Simulation summary

| compound | space group | system | functional | remark | result |
|---|---|---|---|---|---|
| fluorite-type PtSn₂ | - | r2SCAN structure | LAK | - | resistivity–mean free path product, constant-λ approximation 15.9 ×10⁻¹⁶ Ω m² |
| Sc₅Sn₃ | P6₃/mcm | r2SCAN structure | r2SCAN | - | ρ₀λ product along a (constant mean free path approximation) 39.3 ×10⁻¹⁶ Ω m²; product of bulk resistivity and electron mean free path for current along c, with constant mean free path 32.4 ×10⁻¹⁶ Ω m²; ρ0λ from the directionally averaged conductivity in the constant-mean-free-path approximation 36.7 ×10⁻¹⁶ Ω m² |
| BaCu2P4 | Fddd | r2SCAN structure, axes a < b < c | PBEsol | - | ρ₀λ product along a (constant mean free path approximation) 65.3 ×10⁻¹⁶ Ω m²; product of bulk resistivity and electron mean free path for current along b, with constant mean free path 57.6 ×10⁻¹⁶ Ω m²; product of bulk resistivity and electron mean free path for current along c, with constant mean free path 68.0 ×10⁻¹⁶ Ω m²; ρ0λ from the directionally averaged conductivity in the constant-mean-free-path approximation 63.3 ×10⁻¹⁶ Ω m² |
| SrNi2Ge2 | I4/mmm | r2SCAN structure | PBEsol | - | ρ₀λ product along a (constant mean free path approximation) 9.14 ×10⁻¹⁶ Ω m²; product of bulk resistivity and electron mean free path for current along c, with constant mean free path 13.5 ×10⁻¹⁶ Ω m²; ρ0λ from the directionally averaged conductivity in the constant-mean-free-path approximation 10.2 ×10⁻¹⁶ Ω m² |
| SrPd₂P₂ | I4/mmm | r2SCAN structure | r2SCAN | - | ρ₀λ product along a (constant mean free path approximation) 16.7 ×10⁻¹⁶ Ω m²; product of bulk resistivity and electron mean free path for current along c, with constant mean free path 10.1 ×10⁻¹⁶ Ω m²; ρ0λ from the directionally averaged conductivity in the constant-mean-free-path approximation 13.7 ×10⁻¹⁶ Ω m² |
| Lu₅Ge₃ | P6₃/mcm | r2SCAN structure | LAK | - | ρ₀λ product along a (constant mean free path approximation) 42.4 ×10⁻¹⁶ Ω m²; product of bulk resistivity and electron mean free path for current along c, with constant mean free path 30.2 ×10⁻¹⁶ Ω m²; ρ0λ from the directionally averaged conductivity in the constant-mean-free-path approximation 37.4 ×10⁻¹⁶ Ω m² |
| Y₃AlC₃ | Pmma | r2SCAN structure, axes b < a < c | HSE06 | without dispersion, so weakly bound layers or chains may lie too far apart | ρ₀λ product along a (constant mean free path approximation) 20.3 ×10⁻¹⁶ Ω m²; product of bulk resistivity and electron mean free path for current along b, with constant mean free path 20.9 ×10⁻¹⁶ Ω m²; product of bulk resistivity and electron mean free path for current along c, with constant mean free path 42.5 ×10⁻¹⁶ Ω m²; ρ0λ from the directionally averaged conductivity in the constant-mean-free-path approximation 24.9 ×10⁻¹⁶ Ω m² |
| Ni₂Ta₉S₆ | P6̄2m | r2SCAN structure | r²SCAN with spin–orbit coupling | - | ρ₀λ product along a (constant mean free path approximation) 147 ×10⁻¹⁶ Ω m²; product of bulk resistivity and electron mean free path for current along c, with constant mean free path 24.3 ×10⁻¹⁶ Ω m²; ρ0λ from the directionally averaged conductivity in the constant-mean-free-path approximation 54.8 ×10⁻¹⁶ Ω m² |
| BaPt | P6₃/mmc | r2SCAN structure | HSE06 | - | ρ₀λ product along a (constant mean free path approximation) 51.6 ×10⁻¹⁶ Ω m²; product of bulk resistivity and electron mean free path for current along c, with constant mean free path 56.0 ×10⁻¹⁶ Ω m²; ρ0λ from the directionally averaged conductivity in the constant-mean-free-path approximation 53.0 ×10⁻¹⁶ Ω m² |
| NbVP | Pnma | r2SCAN structure, axes b < a < c | r2SCAN | - | ρ₀λ product along a (constant mean free path approximation) 9.43 ×10⁻¹⁶ Ω m²; product of bulk resistivity and electron mean free path for current along b, with constant mean free path 12.4 ×10⁻¹⁶ Ω m²; product of bulk resistivity and electron mean free path for current along c, with constant mean free path 14.0 ×10⁻¹⁶ Ω m²; ρ0λ from the directionally averaged conductivity in the constant-mean-free-path approximation 11.6 ×10⁻¹⁶ Ω m² |
| La3Ga | Pm-3m | r2SCAN structure | r2SCAN | the lattice has imaginary phonons at 295 K in one or more functionals | resistivity–mean free path product, constant-λ approximation 11.0 ×10⁻¹⁶ Ω m² |
| Lu₂Ni₂In | Cmmm | r2SCAN structure, axes c < a < b | r2SCAN | - | ρ₀λ product along a (constant mean free path approximation) 9.66 ×10⁻¹⁶ Ω m²; product of bulk resistivity and electron mean free path for current along b, with constant mean free path 28.9 ×10⁻¹⁶ Ω m²; product of bulk resistivity and electron mean free path for current along c, with constant mean free path 11.4 ×10⁻¹⁶ Ω m²; ρ0λ from the directionally averaged conductivity in the constant-mean-free-path approximation 13.3 ×10⁻¹⁶ Ω m² |